N vacancy with added F near the interface of SiO2 on the polar faces of GaN, 1.3 Å from the SiO2/Ga-face GaN(0001) interface (interface 1), on the GaN side / HSE (remark: one site in one model; the defect moves or rebonds away from this site; includes a wider rearrangement of the stack; not checked against measurements) / binding energy (positive if bound) relative to interstitial F 4.9 Å into the GaN (Fermi level at the CBM of GaN) 2.48 eV
clean Co(0001) surface, tricarbonyl(trimethylenemethane)ruthenium adsorbed on a full inhibitor layer of acetic acid (bound by AcOH → C2H3O2* + ½ H2; 6.8 per nm²), slab cell with a surface area of 1.47 nm² / rev-vdW-DF2//r2SCAN+rVV10 (remark: not checked against measurements) / molecular adsorption energy (negative if bound) -0.42 eV
AlMe3 adsorbed on amorphous Al2O3 with 7.2 OH per nm², not dissociated, surface concentration 0.90E14 cm-2 / RPA@PBEsol//r2SCAN+rVV10 (remark: not checked against measurements; one small patch, and a learned potential made the glass; counts from the monomer, though the vapour can be largely dimers; the surface is metastable, as it has a lower form; at best metastable, as a reacted form is lower in r2SCAN+rVV10; a bond of the surface opens) / binding energy to the surface (negative if bound) -1.61 eV
gas-phase reaction Nb(OiPr)5 → NbH(OiPr)4 + Me2CO / ωB97M-V//PBE0-D3(BJ) (remark: not checked against measurements) / ΔH_298K for the reaction 170.5 kJ/mol / Gibbs free energy of reaction at 298 K and 1 bar 113 kJ/mol / Gibbs free energy of reaction at 500 K and 1 bar 72 kJ/mol / Gibbs free energy of reaction at 700 K and 1 bar 32 kJ/mol
OH-terminated amorphous HfO2 (6.7 OH nm⁻²), reaction C5H9O2* + H* → tBuCOOH at a full inhibitor layer of pivalic acid (bound by tBuCOOH + OH* → C5H9O2* + H2O; 3.3 per nm²), slab cell with a surface area of 1.19 nm² / optB88-vdW//r2SCAN+rVV10 (remark: r2SCAN+rVV10 missed its lab check on layers' densities and losses; from a constrained structure, not a true saddle; one patch of a glass that a learned potential made) / E_a 0.78 eV
gas-phase dissociative ionization e⁻ + AlMe(dmae) → AlMe⁺ + dmae + 2 e⁻, dmae: 2-dimethylaminoethoxo / r2SCAN-D4//ωB97X-D3(BJ) (remark: not checked against measurements) / E_th (thermochemical, 0 K) 11.57 eV
clean Ru(0001) surface, reaction [C4H4S]* + Ru(tmm)(CO)3 → [C4H4S]Ru(tmm)(CO)2* + CO (Ru(tmm)(CO)3 = tricarbonyl(trimethylenemethane)ruthenium) at a full inhibitor layer of thiophene (bound by thiophene → C4H4S*; 2.5 per nm²), less one molecule per cell,, slab cell with a surface area of 1.57 nm² / optB88-vdW//r2SCAN+rVV10 (remark: not checked against measurements; the top may be a constrained point on the way into the layer) / TS energy relative to separated reactants -0.40 eV
α-cristobalite SiO2(101) with 4.9 single silanols per nm², reaction O-Hf(NEt2)3* + H → O-Hf(NEt2)2(NEtCHMe)* + H2 (hydrogen abstraction by a radical; following O-H* + Hf(NEt2)4 → O-Hf(NEt2)3* + HNEt2; the grafted Hf is bonded to one O and one OH of the surface), 1.63 nm² cell / HSE06-D3(BJ)//r2SCAN+rVV10 (remark: not checked against measurements; no saddle was found) / overall reaction barrier, maximum energy rise from any state to a subsequent state, including product desorption 0.06 eV
monoclinic (P21/c) Hf0.5Zr0.5O2 with Y on 6.25% of the cation sites and compensating vacancies on 1.56% of the O sites, clamped to the polar phase's (111) plane at +1% biaxial strain, in its own lowest orientation, one quasi-random Hf15Zr15Y2O63 cell / r2SCAN+rVV10 (remark: the monoclinic phase is strongly distorted) / CN_eff(Y) 6.5 / average bond length of Y 2.295 Å / CN_eff(Hf) 6.1 / average bond length of Hf 2.116 Å / CN_eff(Zr) 6.1 / average bond length of Zr 2.131 Å
cleavage of the Ga–O bond by H2O2 (O–O bond retained) in water for the Ga(OH)F(H2O)-OGa(OH)2(H2O) cluster model of Ga2O3, 3 additional explicit water molecules, 1 M etchant, alternative to the lowest pathway found, incoming group binds to the metal first / r2SCAN-D4/SMD//B3LYP-D4 (remark: this method missed its lab check; the metal has fewer neighbors than in many solids, so may react far more easily than its film; the metal may hold too few waters; ωB97M-V's barriers on metals are below measured ones; forms with a further bridge, which can be much lower, were left out) / overall free-energy barrier ΔG‡ (25 °C, largest climb from the reactants or any earlier minimum) 39.8 kJ/mol
Cl loss from MoCl3* to give MoCl2* and Cl* on the Si-terminated (10-11) facet of hexagonal-phase MoSi2 / r2SCAN+rVV10//rev-vdW-DF2 (remark: the same calculation in rev-vdW-DF2 missed its lab check; the surface itself rearranges; no saddle, as the path falls straight to the products) / ΔE_max of the proposed path vs. adsorbed reactant 0.30 eV
bare NiAl (110) substrate, surface Al atom (bonded to 6 Ni and 2 Al, and to F of the adsorbate; 0.2 Å above the adsorbate-free surface's top heavy atom; one of 2 alike) beside intact adsorbed TiF4, adsorbate coverage of 1.08 per nm² / r2SCAN ΔSCF on r2SCAN+rVV10 geometries (remark: its lab check passed, but had no case like this) / Al 2p3/2 chemical shift referenced to the substrate's own Al 2p3/2 line 0.57 eV / initial-state component of the Al 2p3/2 binding energy shift with respect to the substrate line 0.59 eV / Al 2p3/2 core-level shift from the substrate line (final-state part only) -0.02 eV
tungsten nitride WN (Pm-3m), point defect H_i, energetically preferred site, H with 6 neighboring W / r²SCAN (remark: rough, from a coarse k-mesh) / relaxation volume ΔV_rel 1.0 Å3
amorphous Al2O3 on the (001) surface of SnO, Al atom (bonded to 4 O at 1.74 to 1.78 Å; 6.4 Å into the amorphous Al2O3 from the interface) in a stack / PBEsol ΔSCF on HSE06+D3(BJ) geometries (remark: atoms' shifts narrowly missed their lab check; one small model of the interface; the frozen core made Al's shifts 12% off in test molecules) / E_B − ⟨E_B⟩ for Al 2p (average taken inside the amorphous Al2O3) -0.27 eV / Al 2p BE shift due to initial-state effects, relative to the average BE inside the a-Al2O3 layer -0.29 eV / Al 2p final-state shift vs. the mean BE inside the a-Al2O3 layer 0.02 eV
Ru adatom on free-standing monolayer 2H-MoTe2 / HSE (remark: the same atoms are lower as another defect; not checked against measurements) / binding energy of the free neutral atom to the sheet (positive if bound) 1.86 eV
ZrO2 in the tetragonal P42/nmc structure with In replacing 6.25% of the cations, charge-balanced by vacancies on 1.56% of the O sites, Zr30In2O63 SQS supercell, one configuration, matched to the polar phase's (111) plane at +2% biaxial strain, own lowest-energy orientation / r2SCAN+rVV10 (remark: this method missed its lab check; the tetragonal cell is distorted, and is tetragonal only on average) / mean static k value at fixed strain 35.6 / clamped out-of-plane static dielectric constant, with the fourfold axis tilted about 55° from the normal 27.2 / smallest principal component of the clamped static dielectric tensor 19.5 / median principal value of the static relative permittivity tensor, constant strain 33.0 / maximum principal static dielectric constant, strain-clamped 54.5
H_i defect in amorphous In-Zn oxide, cation ratio In:Zn = 5:1 / HISS (remark: a learned potential made the glass; not checked against measurements) / σ[ε(+1/-1)] across samples (lowest-energy site for each q, only the hydride for q = -1) 0.06 eV
indium gallium zinc oxide InGaZnO4 (P2/m), vanadium-for-Ga substitution, ordered-cation model, N↑ − N↓ equivalent to 0 μB at q = +2 and 1 μB at q = +1 / DD-r2SCAN (remark: such values missed their lab check) / emission linewidth at 0 K for electron capture by the +2 charge state 0.57 eV / PL FWHM (0 K, hole capture, initial charge +1) 0.50 eV
Si0.5Ge0.5(100), with OH on each dimer's Si and H on its Ge, on alternate sides of the row, O atom (in C5H8O2; bonded to C, and to Si of the surface; accepting an H bond from O) of reacted acetylacetone (enol) (inserted into a surface Ge-Si bond), coverage 0.82 per nm² / PBEsol ΔSCF on r2SCAN+rVV10 geometries (remark: one random arrangement of the alloy; other products may be lower) / O 1s XPS peak position on a binding-energy scale zeroed at the adsorbate-free surface's vacuum level and calibrated with one measured line 536.36 eV
lutetium iridium boride LuIr3B2 (P6/mmm), structure optimized with r2SCAN / GGA-PBEsol / average carrier speed at the Fermi level 5.95 ×10⁵ m/s
O vacancy near the amorphous HfO2/amorphous In3GaZn2O8 interface, distance to interface 1 = 0.1 Å, in a-HfO2, neighbors 2 × Hf, 1 × Zn, E_F − E_VBM(a-In3GaZn2O8) = 0, μ from the O2 molecule / HSE (remark: one site in one model; not checked against measurements) / formation energy of the defect with charge q = 0 4.98 eV
bond-breaking step that turns adsorbed SiClCH3 into adsorbed SiCH3 plus chlorine adatom on Ni/Si-terminated NiSi(111) / optB88-vdW//rev-vdW-DF2 (remark: not checked against measurements) / reaction energy relative to isolated adsorbed species, without coadsorbate interactions -0.74 eV
Ge(100)-(2×1):SH,H with one SH and one H per dimer and the SH groups aligned along one side of the row, reaction S-H* + HfCl4 → S-HfCl3* + HCl (first ligand exchange), lateral cell area of 1.28 nm² / RPBE//r2SCAN+rVV10 (remark: not checked against measurements) / energy of adsorption before reaction, with negative values for bound states 0.36 eV / E(separated products) − E(separated reactants) 0.72 eV / overall reaction energy at the best site found, separated reactants to separated products 1.17 eV / reaction energy excluding product desorption (separated reactants to adsorbed products) 0.94 eV / desorption energy of the gaseous product -0.22 eV
CdTiO3 defect pyrochlore, under stress-free conditions / DFT-LDA (remark: not checked against measurements; the defect-pyrochlore cell is probably only metastable; the defect-pyrochlore cell's phonons weren't tested) / energy above the perovskite phase 1558.7 meV per formula unit
O vacancy near the amorphous HfO2/amorphous In2O3 interface, distance to interface 2 = 4.2 Å, in a-HfO2, Hf coordination number 3, E_F − E_VBM(a-In2O3) = 0, μ from the O2 molecule / HSE (remark: one site in one model; a lower structure may be missing; not checked against measurements) / formation energy of the defect with charge q = +2 -0.53 eV
reaction 2 NH2* → NH3* + NH* on N-terminated ε-TaN(10-11) / r2SCAN+rVV10//rev-vdW-DF2 (remark: the same calculation in rev-vdW-DF2 missed its lab check) / E_a relative to separately adsorbed reactants 1.38 eV
CH3O adsorbed on Mo(321) / rev-vdW-DF2 / shortest O–Mo bond length between adsorbate and surface 2.08 Å / intra-adsorbate C–H bond length 1.10 Å / intra-adsorbate C–O bond length 1.44 Å
β-Ga2O3 (C2/m), interstitial Zn, with the pure elements as reservoirs / rev-vdW-DF2 with HSE06 band edges (remark: a lower state may be missing; not checked against measurements) / midgap formation energy 0.54 eV / lowest-formation-energy charge state at midgap 2 e
isolated Mg atom dissolved in sp²-bonded a-BN, charge state q = +2, electron chemical potential at midgap, average over the cells' most stable sites / HSE06 on r2SCAN geometries (remark: not checked against measurements; the glass is a bond-switching model; the glass settled further in some cells) / solution energy relative to an isolated Mg atom -1.90 eV
amorphous mixed oxide of indium, gallium and zinc in the atomic proportions 2:2:1, O atom (bonded to 1 In and 2 Ga at 1.85 to 2.15 Å), no defects, quench #4 / r2SCAN with semicore states (remark: such values missed their lab check; a learned potential made the glass) / ¹⁷O NMR quadrupolar coupling parameter C_Q 5.77 MHz
isolated slab with 6 metal-atom layers built from bulk P21/c ZrO2 in the (100) orientation, surface peroxide formed by adding 1 O to each face of the 28 Å² cell / one-shot HSE06 on r2SCAN+rVV10 orbitals and geometries (remark: this method missed its lab check; the k-mesh can miss a band edge) / bulk-referenced ionization potential (average of the two surfaces) 8.62 eV
polar orthorhombic HfO2 containing Si on 12.5% of the cation sites in a planar arrangement, adjacent cation planes normal to the a axis being filled in turn, cell and ions relaxed to zero stress, Hf28Si4O64 cell, single-domain state, 1 along the long axis, 3 along P measured from the fluorite phase / GGA-PBEsol (remark: not checked against measurements) / piezoelectric tensor component d33 -1.8 pm/V / piezoelectric tensor component d31 -2.4 pm/V / piezoelectric tensor component d32 -1.7 pm/V / piezoelectric tensor component d15 -2.5 pm/V / piezoelectric tensor component d24 9.6 pm/V / effective thin-film piezoelectric constant d33,f, clamped in plane, along c -3.16 pm/V